Relaxed structures from a DFT study of F on O's site next to Nb on Hf's site in HfO2 (P21/c)

They can include metastable forms and reference structures, such as a clean host or a free molecule. Learned potentials proposed many of the starting structures, and made any amorphous part.

A periodic cell (FHf47NbO95, charge +2), relaxed in HSE06:
144
Lattice="-4.2463 10.3485 -5.2284 4.2463 10.3485 5.2284 11.134 -5.1742 -5.2284" pbc="T T T"
Nb 7.758 7.591 -9.025
O 6.397 6.468 -7.995
O 6.649 3.913 -7.72
O 6.758 9.026 -7.75
O 3.443 6.847 -7.067
O 8.524 1.717 -7.041
F 8.574 6.865 -6.997
Hf 5.083 2.774 -6.762
Hf 5.114 7.984 -6.752
Hf -0.014 7.995 -6.748
Hf 7.344 0.211 -6.315
Hf 7.281 5.278 -6.255
Hf 2.215 5.386 -6.321
Hf 2.214 10.562 -6.316
Hf 7.357 10.553 -6.314
O 9.095 -0.865 -6.023
O 3.926 4.275 -6.011
O 9.051 4.319 -6.038
O 9.061 9.422 -6.028
O -1.218 9.501 -5.982
O 3.931 9.457 -6.026
O 5.767 6.489 -5.369
O 10.919 -3.808 -5.333
O 5.78 1.336 -5.338
O 10.907 1.306 -5.347
O 0.65 6.513 -5.348
O 10.892 6.525 -5.346
O 0.633 11.674 -5.333
O 5.778 11.674 -5.345
O 10.901 11.685 -5.343
O 6.256 3.851 -5.112
O 1.104 9.03 -5.106
O 6.25 9.011 -5.127
O 8.097 6.071 -4.467
O 8.092 0.871 -4.424
O 2.959 6.06 -4.438
O 2.961 11.226 -4.436
O 8.097 11.223 -4.449
O -2.231 11.32 -4.342
Hf 9.787 -0.203 -4.136
Hf 4.649 4.96 -4.129
Hf 9.802 4.957 -4.135
Hf -0.442 10.14 -4.121
Hf 4.679 10.132 -4.141
Hf 9.802 10.134 -4.136
Hf 9.794 15.295 -4.148
Hf 6.901 2.364 -3.683
Hf 12.027 2.369 -3.696
Hf 6.907 7.547 -3.7
Hf 12.028 7.541 -3.696
Hf 1.777 7.555 -3.712
Hf 1.789 12.715 -3.714
Hf 6.89 12.714 -3.711
Hf 12.027 12.723 -3.698
O 8.641 -1.711 -3.401
O 3.473 3.474 -3.391
O 8.614 3.469 -3.412
O 3.489 8.645 -3.409
O 8.618 8.644 -3.405
O -1.659 8.677 -3.395
O -1.758 13.751 -3.399
O 3.478 13.824 -3.407
O 8.606 13.813 -3.418
O 10.462 1.224 -2.72
O 5.327 1.254 -2.72
O 5.332 6.432 -2.734
O 10.459 6.419 -2.728
O 0.202 6.453 -2.736
O 0.173 11.631 -2.724
O 5.319 11.605 -2.73
O 10.459 11.597 -2.728
O 5.338 16.789 -2.724
O 5.815 -1.26 -2.493
O 0.667 3.933 -2.485
O 5.801 3.912 -2.501
O 10.936 3.903 -2.498
O 0.673 9.109 -2.509
O 5.81 9.09 -2.506
O 10.941 9.087 -2.501
O 0.631 14.286 -2.515
O 5.802 14.264 -2.501
O 2.507 1.703 -1.8
O 7.651 1.7 -1.82
O 12.783 1.694 -1.822
O 2.526 6.878 -1.826
O 7.654 6.869 -1.83
O 12.777 6.877 -1.828
O 7.643 12.034 -1.839
O 2.495 12.071 -1.816
O 2.522 17.255 -1.815
Hf -0.912 2.8 -1.565
Hf 4.231 2.794 -1.524
Hf 9.362 2.801 -1.521
Hf -0.892 7.973 -1.532
Hf 4.243 7.977 -1.534
Hf 9.36 7.975 -1.524
Hf -0.784 13.195 -1.491
Hf 4.23 13.152 -1.525
Hf 1.316 0.207 -1.104
Hf 1.354 5.413 -1.108
Hf 6.466 5.382 -1.089
Hf 11.585 5.383 -1.085
Hf 1.342 10.559 -1.084
Hf 6.455 10.557 -1.084
Hf 1.355 15.772 -1.085
O 3.035 4.279 -0.777
O 8.173 4.286 -0.79
O 13.316 4.301 -0.792
O 3.046 9.466 -0.802
O 8.172 9.459 -0.785
O 3.047 14.656 -0.801
O 4.87 6.482 -0.112
O 10.029 6.505 -0.109
O 4.884 11.675 -0.113
O 5.356 3.839 0.118
O 10.493 3.847 0.114
O 0.221 9.011 0.11
O 5.361 9.006 0.109
O 10.503 9.021 0.116
O 0.261 14.202 0.103
O 5.361 14.192 0.118
O 0.244 19.385 0.124
O 0.281 3.774 0.157
O 2.073 6.035 0.799
O 7.209 6.066 0.79
O 12.363 6.071 0.787
O 2.068 11.215 0.797
O 7.211 11.242 0.79
O 2.088 16.423 0.792
Hf 3.791 4.978 1.066
Hf 8.92 4.964 1.091
Hf 3.788 10.13 1.08
Hf 8.92 10.135 1.086
Hf 3.8 15.318 1.081
Hf 11.152 7.546 1.528
Hf 6.028 7.551 1.523
Hf 6.018 12.718 1.528
O 2.607 8.63 1.814
O 7.727 8.665 1.841
O 2.606 13.817 1.805
O 4.457 6.439 2.493
O 4.441 11.605 2.5
O 4.923 9.104 2.731
Hf 3.353 7.971 3.696

A periodic cell (FHf47NbO95, charge +1, net moment 1 μB), relaxed in HSE06:
144
Lattice="-4.2463 10.3485 -5.2284 4.2463 10.3485 5.2284 11.134 -5.1742 -5.2284" pbc="T T T"
Hf 7.761 7.584 -8.988
O 6.325 6.403 -7.898
O 6.651 3.912 -7.713
O 6.717 9.064 -7.729
O 3.423 6.862 -7.053
O 8.511 1.73 -7.029
F 8.608 6.856 -7.031
Hf 5.085 2.777 -6.762
Hf -0.004 7.985 -6.754
Hf 5.127 7.962 -6.748
Hf 7.335 0.212 -6.314
Hf 2.215 5.385 -6.317
Hf 2.22 10.556 -6.318
Hf 7.351 10.555 -6.319
Nb 7.26 5.279 -6.246
O 9.015 4.361 -6.055
O 9.059 -0.868 -6.03
O 3.925 4.278 -6.011
O 9.056 9.421 -6.018
O -1.201 9.475 -6.013
O 3.937 9.458 -6.03
O 10.898 6.529 -5.35
O 5.777 11.672 -5.35
O 10.89 -3.831 -5.331
O 5.767 1.337 -5.336
O 10.894 1.335 -5.346
O 0.646 6.507 -5.343
O 5.742 6.477 -5.331
O 0.648 11.675 -5.342
O 10.899 11.682 -5.341
O 6.254 3.852 -5.127
O 1.119 9.023 -5.115
O 6.25 9.003 -5.119
O 8.092 6.084 -4.514
O 8.081 0.871 -4.425
O 2.95 6.052 -4.427
O -2.173 11.246 -4.406
O 2.97 11.227 -4.44
O 8.093 11.221 -4.445
Hf 9.792 -0.209 -4.144
Hf 4.649 4.963 -4.125
Hf 9.797 4.975 -4.145
Hf -0.456 10.143 -4.14
Hf 4.678 10.126 -4.145
Hf 9.797 10.129 -4.138
Hf 9.804 15.3 -4.132
Hf 6.9 2.363 -3.688
Hf 12.021 2.374 -3.702
Hf 6.896 7.543 -3.703
Hf 12.033 7.545 -3.695
Hf 1.77 7.555 -3.703
Hf 1.792 12.715 -3.715
Hf 6.892 12.712 -3.711
Hf 12.025 12.722 -3.695
O 8.646 -1.73 -3.413
O 3.479 3.462 -3.398
O 8.606 3.485 -3.42
O -1.645 8.648 -3.405
O 3.487 8.642 -3.41
O 8.609 8.641 -3.404
O -1.641 13.801 -3.372
O 3.49 13.818 -3.409
O 8.609 13.806 -3.414
O 10.457 1.244 -2.73
O 5.329 1.251 -2.723
O 5.327 6.429 -2.723
O 10.454 6.424 -2.736
O 0.19 6.45 -2.725
O 0.199 11.626 -2.727
O 5.323 11.599 -2.733
O 10.454 11.596 -2.727
O 5.338 16.78 -2.727
O 5.817 -1.262 -2.501
O 0.674 3.929 -2.502
O 5.801 3.912 -2.503
O 10.931 3.913 -2.502
O 0.673 9.105 -2.502
O 5.807 9.083 -2.502
O 10.93 9.086 -2.502
O 0.701 14.286 -2.494
O 5.808 14.262 -2.501
O 2.512 1.704 -1.81
O 7.654 1.702 -1.827
O 12.778 1.693 -1.827
O 7.663 6.849 -1.847
O 2.519 6.881 -1.823
O 12.771 6.881 -1.819
O 7.64 12.034 -1.834
O 2.514 12.062 -1.819
O 2.529 17.245 -1.82
Hf -0.901 2.806 -1.541
Hf 4.228 2.796 -1.522
Hf 9.363 2.803 -1.529
Hf -0.904 7.984 -1.535
Hf 4.232 7.974 -1.527
Hf 9.358 7.972 -1.528
Hf -0.773 13.212 -1.512
Hf 4.236 13.152 -1.526
Hf 1.331 0.211 -1.079
Hf 1.333 5.402 -1.094
Hf 6.46 5.383 -1.085
Hf 11.592 5.382 -1.083
Hf 1.34 10.565 -1.089
Hf 6.452 10.554 -1.085
Hf 1.36 15.771 -1.08
O 3.035 4.285 -0.783
O 8.17 4.283 -0.79
O 13.307 4.291 -0.786
O 3.041 9.464 -0.793
O 8.167 9.453 -0.789
O 3.055 14.653 -0.794
O 4.885 6.499 -0.113
O 10.028 6.503 -0.114
O 4.884 11.675 -0.114
O 0.239 3.842 0.107
O 5.358 3.841 0.119
O 10.492 3.841 0.111
O 0.196 9.028 0.106
O 5.359 9.014 0.116
O 10.495 9.019 0.114
O 0.262 14.207 0.11
O 5.366 14.189 0.115
O 0.239 19.372 0.128
O 2.074 6.052 0.794
O 7.213 6.064 0.788
O 12.349 6.053 0.8
O 2.071 11.221 0.798
O 7.207 11.232 0.79
O 2.086 16.415 0.804
Hf 3.785 4.964 1.082
Hf 8.923 4.961 1.086
Hf 3.789 10.132 1.091
Hf 8.918 10.131 1.087
Hf 3.802 15.312 1.087
Hf 6.023 7.55 1.525
Hf 11.155 7.543 1.528
Hf 6.017 12.715 1.529
O 2.598 8.641 1.82
O 7.733 8.65 1.828
O 2.607 13.817 1.814
O 4.454 6.434 2.499
O 4.443 11.606 2.505
O 4.92 9.095 2.735
Hf 3.351 7.973 3.7

A periodic cell (FHf47NbO95, net moment 2 μB), relaxed in HSE06:
144
Lattice="-4.2463 10.3485 -5.2284 4.2463 10.3485 5.2284 11.134 -5.1742 -5.2284" pbc="T T T"
Hf 7.751 7.58 -8.992
O 6.266 6.447 -7.951
O 6.668 3.858 -7.775
O 6.716 9.072 -7.73
O 8.525 1.696 -7.051
O 3.41 6.868 -7.049
F 8.602 6.879 -7.05
Hf 5.114 2.816 -6.755
Hf -0.003 7.985 -6.755
Hf 5.134 7.95 -6.743
Hf 7.333 0.212 -6.32
Hf 2.212 5.386 -6.311
Hf 2.223 10.554 -6.315
Hf 7.348 10.557 -6.317
Nb 7.254 5.321 -6.245
O 9.055 -0.882 -6.023
O 3.901 4.278 -6.003
O 9.048 4.279 -6.016
O 9.057 9.427 -6.018
O -1.196 9.48 -6.019
O 3.939 9.456 -6.024
O 10.897 6.528 -5.352
O 10.898 -3.832 -5.349
O 5.768 1.317 -5.345
O 10.895 1.334 -5.343
O 0.636 6.509 -5.347
O 5.675 6.519 -5.279
O 0.651 11.674 -5.341
O 5.777 11.673 -5.346
O 10.898 11.686 -5.34
O 6.211 3.807 -5.094
O 1.119 9.02 -5.113
O 6.263 9.018 -5.12
O 8.095 6.096 -4.459
O 8.085 0.88 -4.432
O 2.931 6.04 -4.416
O -2.175 11.243 -4.409
O 2.968 11.221 -4.432
O 8.098 11.233 -4.446
Hf 9.778 4.959 -4.158
Hf 9.787 -0.21 -4.14
Hf 4.662 4.964 -4.134
Hf -0.46 10.138 -4.138
Hf 4.682 10.124 -4.145
Hf 9.796 10.129 -4.133
Hf 9.814 15.3 -4.123
Hf 6.89 2.364 -3.694
Hf 12.022 2.376 -3.7
Hf 1.77 7.549 -3.701
Hf 6.891 7.538 -3.701
Hf 12.027 7.537 -3.695
Hf 1.788 12.711 -3.712
Hf 6.901 12.717 -3.7
Hf 12.016 12.73 -3.693
O 8.628 -1.711 -3.405
O 3.475 3.465 -3.39
O 8.597 3.48 -3.398
O -1.637 8.638 -3.415
O 3.49 8.637 -3.409
O 8.606 8.652 -3.397
O -1.642 13.805 -3.375
O 3.488 13.812 -3.412
O 8.585 13.84 -3.399
O 10.455 1.246 -2.727
O 5.326 1.252 -2.725
O 0.206 6.432 -2.731
O 5.324 6.425 -2.699
O 10.456 6.422 -2.733
O 0.195 11.623 -2.727
O 5.327 11.603 -2.732
O 10.449 11.582 -2.727
O 5.332 16.783 -2.729
O 5.814 -1.257 -2.5
O 0.673 3.92 -2.497
O 5.799 3.913 -2.486
O 10.929 3.907 -2.497
O 0.675 9.103 -2.501
O 5.804 9.092 -2.501
O 10.935 9.078 -2.502
O 0.699 14.284 -2.491
O 5.798 14.265 -2.497
O 2.514 1.706 -1.809
O 7.65 1.698 -1.816
O 12.781 1.694 -1.825
O 2.518 6.888 -1.812
O 7.651 6.866 -1.823
O 12.776 6.871 -1.826
O 7.652 12.043 -1.83
O 2.511 12.06 -1.818
O 2.525 17.25 -1.817
Hf -0.902 2.804 -1.543
Hf 4.229 2.8 -1.521
Hf 9.358 2.803 -1.524
Hf -0.91 7.987 -1.526
Hf 4.237 7.974 -1.526
Hf 9.358 7.968 -1.528
Hf 4.233 13.149 -1.526
Hf -0.78 13.212 -1.513
Hf 1.333 0.21 -1.086
Hf 1.332 5.403 -1.095
Hf 6.456 5.386 -1.079
Hf 11.59 5.38 -1.083
Hf 1.335 10.557 -1.085
Hf 6.465 10.564 -1.089
Hf 1.359 15.772 -1.076
O 3.035 4.288 -0.781
O 8.168 4.286 -0.785
O 13.303 4.286 -0.782
O 3.048 9.471 -0.797
O 8.17 9.456 -0.789
O 3.053 14.65 -0.801
O 4.883 6.502 -0.103
O 10.022 6.496 -0.114
O 4.889 11.674 -0.118
O 0.236 3.844 0.107
O 5.354 3.841 0.126
O 10.488 3.841 0.116
O 0.238 9.028 0.118
O 5.364 9.014 0.113
O 10.494 9.009 0.114
O 0.259 14.206 0.111
O 5.358 14.186 0.117
O 0.245 19.376 0.102
O 2.073 6.053 0.795
O 7.207 6.057 0.8
O 12.349 6.06 0.793
O 2.077 11.225 0.795
O 7.208 11.23 0.793
O 2.088 16.406 0.795
Hf 3.781 4.963 1.087
Hf 8.922 4.96 1.09
Hf 3.794 10.133 1.084
Hf 8.923 10.131 1.082
Hf 3.797 15.311 1.087
Hf 11.159 7.541 1.529
Hf 6.022 7.551 1.526
Hf 6.021 12.719 1.529
O 2.605 8.642 1.82
O 7.735 8.647 1.823
O 2.604 13.815 1.814
O 4.453 6.433 2.503
O 4.447 11.604 2.497
O 4.925 9.095 2.725
Hf 3.353 7.977 3.7

A periodic cell (FHf47NbO95, charge +2), relaxed in DD-r2SCAN (22% exact exchange):
144
Lattice="-4.2408 10.328 -5.2028 4.2408 10.328 5.2028 11.0645 -5.164 -5.2028" pbc="T T T"
Nb 7.692 7.578 -8.979
O 6.331 6.453 -7.947
O 6.602 3.907 -7.687
O 6.712 9.008 -7.716
O 8.446 1.736 -6.986
O 3.389 6.855 -7.013
F 8.493 6.878 -6.945
Hf 5.041 2.766 -6.727
Hf -0.032 7.975 -6.715
Hf 5.071 7.963 -6.718
Hf 7.287 0.207 -6.284
Hf 2.183 5.371 -6.289
Hf 2.183 10.537 -6.285
Hf 7.3 10.529 -6.281
Hf 7.229 5.269 -6.229
O 9.045 -0.843 -6.011
O 3.904 4.288 -6
O 9.007 4.338 -6.032
O 9.011 9.42 -6.013
O -1.217 9.499 -5.969
O 3.909 9.46 -6.015
O 10.844 -3.799 -5.299
O 5.729 1.335 -5.306
O 10.83 1.307 -5.315
O 0.623 6.502 -5.316
O 5.718 6.478 -5.337
O 10.816 6.514 -5.314
O 0.608 11.653 -5.302
O 5.727 11.653 -5.313
O 10.824 11.663 -5.311
O 6.216 3.839 -5.092
O 1.09 9.01 -5.086
O 6.211 8.991 -5.106
O 8.023 0.847 -4.383
O 2.916 6.026 -4.396
O 8.032 6.041 -4.429
O 2.918 11.182 -4.395
O 8.03 11.181 -4.409
O -2.244 11.276 -4.303
Hf 9.727 -0.199 -4.116
Hf 4.616 4.953 -4.108
Hf 9.744 4.952 -4.114
Hf -0.452 10.122 -4.101
Hf 4.645 10.115 -4.12
Hf 9.743 10.117 -4.114
Hf 9.735 15.267 -4.125
Hf 6.854 2.362 -3.666
Hf 11.955 2.367 -3.678
Hf 1.755 7.543 -3.693
Hf 6.86 7.536 -3.681
Hf 11.957 7.529 -3.678
Hf 1.767 12.693 -3.696
Hf 6.843 12.692 -3.692
Hf 11.955 12.7 -3.679
O 8.605 -1.731 -3.404
O 3.461 3.446 -3.393
O 8.577 3.442 -3.416
O -1.647 8.638 -3.396
O 3.476 8.606 -3.411
O 8.579 8.607 -3.404
O -1.744 13.709 -3.396
O 3.466 13.774 -3.408
O 8.569 13.765 -3.418
O 5.286 1.249 -2.701
O 10.395 1.219 -2.701
O 0.186 6.437 -2.716
O 5.291 6.416 -2.715
O 10.393 6.405 -2.708
O 0.156 11.604 -2.705
O 5.278 11.579 -2.711
O 10.393 11.572 -2.708
O 5.296 16.754 -2.705
O 5.786 -1.256 -2.486
O 0.663 3.926 -2.478
O 5.772 3.906 -2.493
O 10.881 3.897 -2.49
O 0.669 9.092 -2.501
O 5.78 9.074 -2.498
O 10.886 9.071 -2.493
O 5.772 14.237 -2.493
O 0.628 14.257 -2.507
O 2.474 1.72 -1.773
O 7.593 1.718 -1.792
O 12.7 1.711 -1.794
O 2.492 6.885 -1.797
O 7.596 6.875 -1.802
O 12.693 6.885 -1.799
O 7.585 12.031 -1.81
O 2.462 12.069 -1.788
O 2.489 17.241 -1.787
Hf -0.91 2.792 -1.556
Hf 4.207 2.785 -1.515
Hf 9.313 2.792 -1.513
Hf -0.892 7.955 -1.523
Hf 4.218 7.958 -1.525
Hf 9.311 7.956 -1.515
Hf 4.206 13.122 -1.517
Hf -0.783 13.165 -1.483
Hf 1.305 0.202 -1.098
Hf 1.34 5.399 -1.101
Hf 6.429 5.368 -1.083
Hf 11.523 5.369 -1.079
Hf 1.33 10.534 -1.078
Hf 6.418 10.533 -1.078
Hf 1.343 15.736 -1.079
O 3.03 4.29 -0.789
O 8.145 4.298 -0.804
O 13.263 4.314 -0.806
O 3.042 9.469 -0.816
O 8.143 9.46 -0.798
O 3.044 14.647 -0.815
O 4.839 6.473 -0.106
O 9.972 6.493 -0.102
O 4.852 11.653 -0.107
O 0.285 3.768 0.148
O 5.336 3.829 0.113
O 10.448 3.836 0.109
O 0.227 8.992 0.105
O 5.341 8.987 0.105
O 10.458 9.001 0.111
O 0.266 14.171 0.099
O 5.341 14.161 0.113
O 0.249 19.344 0.12
O 2.048 6.001 0.815
O 7.161 6.032 0.806
O 12.289 6.037 0.803
O 2.044 11.172 0.813
O 7.163 11.198 0.805
O 2.064 16.368 0.808
Hf 3.776 4.971 1.063
Hf 8.881 4.957 1.086
Hf 3.773 10.113 1.076
Hf 8.881 10.117 1.082
Hf 3.785 15.291 1.077
Hf 6 7.539 1.516
Hf 11.099 7.534 1.521
Hf 5.99 12.696 1.521
O 2.613 8.591 1.787
O 7.708 8.626 1.814
O 2.613 13.768 1.779
O 4.435 6.422 2.487
O 4.419 11.579 2.495
O 4.912 9.087 2.713
Hf 3.348 7.952 3.679

A periodic cell (FHf47NbO95, charge +1, net moment 1 μB), relaxed in DD-r2SCAN (22% exact exchange):
144
Lattice="-4.2408 10.328 -5.2028 4.2408 10.328 5.2028 11.0645 -5.164 -5.2028" pbc="T T T"
Hf 7.696 7.571 -8.943
O 6.262 6.392 -7.856
O 6.601 3.905 -7.682
O 6.667 9.049 -7.694
O 8.433 1.749 -6.974
O 3.369 6.87 -6.999
F 8.531 6.865 -6.982
Hf 5.042 2.769 -6.727
Hf 5.082 7.945 -6.714
Hf -0.023 7.966 -6.719
Hf 7.278 0.209 -6.282
Hf 2.182 5.371 -6.285
Hf 2.188 10.533 -6.286
Hf 7.293 10.531 -6.286
Nb 7.21 5.27 -6.22
O 9.011 -0.845 -6.018
O 3.902 4.291 -6
O 8.97 4.373 -6.042
O 9.003 9.418 -6.001
O -1.2 9.477 -6.001
O 3.914 9.461 -6.018
O 10.814 -3.822 -5.3
O 5.716 1.334 -5.304
O 10.818 1.335 -5.314
O 0.62 6.497 -5.31
O 5.694 6.47 -5.3
O 10.821 6.518 -5.318
O 0.622 11.654 -5.309
O 5.725 11.652 -5.318
O 10.821 11.66 -5.309
O 6.213 3.838 -5.105
O 1.104 9.003 -5.094
O 6.21 8.984 -5.097
O 8.031 6.06 -4.475
O 8.014 0.848 -4.383
O 2.907 6.019 -4.386
O -2.19 11.204 -4.366
O 2.926 11.184 -4.399
O 8.025 11.181 -4.405
Hf 9.733 -0.206 -4.122
Hf 4.615 4.955 -4.104
Hf 9.74 4.969 -4.122
Hf -0.466 10.126 -4.118
Hf 4.643 10.11 -4.123
Hf 9.738 10.112 -4.116
Hf 9.744 15.273 -4.11
Hf 6.852 2.361 -3.67
Hf 11.949 2.372 -3.683
Hf 1.748 7.543 -3.684
Hf 6.849 7.533 -3.683
Hf 11.961 7.534 -3.676
Hf 1.769 12.693 -3.696
Hf 6.845 12.691 -3.691
Hf 11.952 12.7 -3.676
O 8.608 -1.748 -3.414
O 3.467 3.434 -3.4
O 8.566 3.46 -3.421
O -1.635 8.611 -3.405
O 3.473 8.604 -3.41
O 8.569 8.608 -3.4
O -1.632 13.758 -3.37
O 3.476 13.77 -3.409
O 8.57 13.76 -3.414
O 5.287 1.246 -2.704
O 10.39 1.24 -2.711
O 0.174 6.435 -2.705
O 5.286 6.414 -2.704
O 10.388 6.41 -2.715
O 0.182 11.6 -2.707
O 5.281 11.574 -2.712
O 10.387 11.571 -2.707
O 5.295 16.746 -2.707
O 5.787 -1.256 -2.493
O 0.669 3.923 -2.494
O 5.771 3.907 -2.494
O 10.876 3.908 -2.493
O 0.668 9.088 -2.493
O 5.776 9.068 -2.493
O 10.876 9.071 -2.494
O 5.778 14.236 -2.493
O 0.695 14.259 -2.486
O 2.478 1.722 -1.782
O 7.595 1.72 -1.799
O 12.696 1.708 -1.799
O 2.485 6.889 -1.794
O 7.605 6.855 -1.819
O 12.688 6.889 -1.791
O 7.581 12.032 -1.805
O 2.48 12.059 -1.79
O 2.495 17.232 -1.79
Hf -0.9 2.797 -1.531
Hf 4.204 2.787 -1.514
Hf 9.313 2.795 -1.52
Hf -0.904 7.965 -1.526
Hf 4.207 7.955 -1.518
Hf 9.309 7.954 -1.518
Hf 4.211 13.122 -1.517
Hf -0.773 13.182 -1.504
Hf 1.319 0.207 -1.074
Hf 1.32 5.388 -1.089
Hf 6.422 5.369 -1.078
Hf 11.53 5.369 -1.077
Hf 1.327 10.54 -1.082
Hf 6.415 10.53 -1.078
Hf 1.347 15.736 -1.073
O 3.032 4.297 -0.797
O 8.141 4.295 -0.803
O 13.253 4.303 -0.799
O 3.037 9.467 -0.807
O 8.137 9.455 -0.801
O 3.051 14.644 -0.807
O 4.854 6.489 -0.107
O 9.971 6.492 -0.107
O 4.851 11.654 -0.107
O 0.244 3.833 0.101
O 5.338 3.832 0.114
O 10.446 3.832 0.107
O 0.202 9.009 0.101
O 5.338 8.995 0.112
O 10.45 8.999 0.11
O 0.266 14.177 0.106
O 5.346 14.159 0.11
O 0.243 19.331 0.123
O 2.05 6.02 0.808
O 7.164 6.032 0.804
O 12.275 6.021 0.816
O 2.046 11.177 0.814
O 7.158 11.189 0.806
O 2.061 16.362 0.819
Hf 3.77 4.958 1.078
Hf 8.883 4.954 1.083
Hf 3.774 10.116 1.087
Hf 8.878 10.114 1.083
Hf 3.786 15.285 1.083
Hf 5.994 7.538 1.519
Hf 11.102 7.532 1.521
Hf 5.988 12.694 1.522
O 2.604 8.603 1.794
O 7.714 8.612 1.802
O 2.614 13.769 1.788
O 4.432 6.419 2.493
O 4.421 11.581 2.499
O 4.909 9.079 2.717
Hf 3.346 7.954 3.684

A periodic cell (FHf47NbO95, net moment 2 μB), relaxed in DD-r2SCAN (22% exact exchange):
144
Lattice="-4.2408 10.328 -5.2028 4.2408 10.328 5.2028 11.0645 -5.164 -5.2028" pbc="T T T"
Hf 7.686 7.567 -8.948
O 6.203 6.438 -7.91
O 6.613 3.854 -7.74
O 6.666 9.058 -7.696
O 8.448 1.715 -6.998
O 3.357 6.876 -6.997
F 8.526 6.891 -7.002
Hf 5.069 2.805 -6.722
Hf 5.087 7.934 -6.71
Hf -0.023 7.967 -6.721
Hf 7.277 0.209 -6.29
Hf 2.18 5.373 -6.281
Hf 2.19 10.531 -6.285
Hf 7.29 10.535 -6.286
Nb 7.205 5.316 -6.219
O 9.006 -0.86 -6.011
O 3.877 4.29 -5.993
O 9.009 4.291 -6.003
O 9.004 9.424 -6.003
O -1.195 9.482 -6.007
O 3.913 9.46 -6.012
O 10.821 -3.822 -5.318
O 5.717 1.315 -5.314
O 10.819 1.333 -5.312
O 0.61 6.499 -5.315
O 10.821 6.518 -5.321
O 0.624 11.655 -5.31
O 5.724 11.653 -5.315
O 10.82 11.664 -5.309
O 5.627 6.513 -5.25
O 6.166 3.796 -5.073
O 1.103 9.001 -5.093
O 6.222 9 -5.098
O 8.018 0.86 -4.393
O 2.889 6.008 -4.377
O 8.036 6.075 -4.42
O -2.191 11.203 -4.37
O 2.924 11.179 -4.392
O 8.031 11.194 -4.408
Hf 9.728 -0.205 -4.119
Hf 4.628 4.957 -4.113
Hf 9.722 4.953 -4.136
Hf -0.469 10.121 -4.117
Hf 4.646 10.108 -4.123
Hf 9.737 10.113 -4.112
Hf 9.754 15.274 -4.103
Hf 6.843 2.364 -3.677
Hf 11.95 2.375 -3.682
Hf 1.748 7.538 -3.683
Hf 6.843 7.529 -3.681
Hf 11.955 7.527 -3.677
Hf 1.766 12.69 -3.695
Hf 6.852 12.696 -3.683
Hf 11.944 12.708 -3.676
O 8.588 -1.725 -3.406
O 3.462 3.439 -3.391
O 8.557 3.457 -3.399
O -1.626 8.602 -3.416
O 3.476 8.6 -3.411
O 8.564 8.621 -3.392
O -1.633 13.762 -3.375
O 3.475 13.764 -3.413
O 8.544 13.793 -3.401
O 5.284 1.249 -2.706
O 10.388 1.243 -2.709
O 0.19 6.417 -2.713
O 5.283 6.411 -2.682
O 10.39 6.41 -2.713
O 0.178 11.598 -2.709
O 5.284 11.579 -2.713
O 10.382 11.56 -2.708
O 5.29 16.749 -2.711
O 5.783 -1.252 -2.493
O 0.668 3.915 -2.49
O 5.769 3.909 -2.479
O 10.874 3.903 -2.49
O 0.67 9.087 -2.494
O 5.772 9.077 -2.492
O 10.88 9.064 -2.495
O 5.767 14.24 -2.49
O 0.694 14.257 -2.484
O 2.48 1.724 -1.782
O 7.592 1.717 -1.789
O 12.7 1.71 -1.799
O 2.484 6.895 -1.785
O 7.592 6.873 -1.794
O 12.693 6.878 -1.799
O 7.593 12.038 -1.804
O 2.476 12.059 -1.79
O 2.491 17.238 -1.789
Hf -0.902 2.796 -1.534
Hf 4.204 2.792 -1.514
Hf 9.308 2.796 -1.516
Hf -0.907 7.967 -1.519
Hf 4.211 7.956 -1.517
Hf 9.308 7.951 -1.519
Hf 4.208 13.12 -1.518
Hf -0.78 13.183 -1.506
Hf 1.32 0.208 -1.082
Hf 1.319 5.389 -1.09
Hf 6.418 5.373 -1.074
Hf 11.527 5.368 -1.078
Hf 1.323 10.534 -1.08
Hf 6.426 10.54 -1.083
Hf 1.347 15.738 -1.071
O 3.031 4.3 -0.795
O 8.138 4.299 -0.798
O 13.248 4.298 -0.797
O 3.044 9.475 -0.812
O 8.139 9.457 -0.8
O 3.05 14.643 -0.816
O 4.851 6.492 -0.098
O 9.965 6.486 -0.108
O 4.857 11.654 -0.112
O 0.24 3.835 0.101
O 5.334 3.832 0.121
O 10.442 3.832 0.11
O 0.247 9.008 0.113
O 5.342 8.995 0.108
O 10.448 8.99 0.108
O 0.263 14.177 0.106
O 5.337 14.157 0.111
O 0.249 19.335 0.098
O 2.05 6.022 0.809
O 7.158 6.024 0.816
O 12.275 6.029 0.807
O 2.054 11.183 0.809
O 7.159 11.189 0.808
O 2.063 16.353 0.81
Hf 3.767 4.958 1.082
Hf 8.881 4.954 1.085
Hf 3.779 10.117 1.08
Hf 8.882 10.115 1.078
Hf 3.783 15.285 1.082
Hf 5.994 7.54 1.519
Hf 11.105 7.53 1.52
Hf 5.993 12.698 1.522
O 2.611 8.605 1.793
O 7.715 8.61 1.797
O 2.61 13.768 1.787
O 4.431 6.418 2.496
O 4.425 11.579 2.49
O 4.914 9.08 2.708
Hf 3.348 7.959 3.683
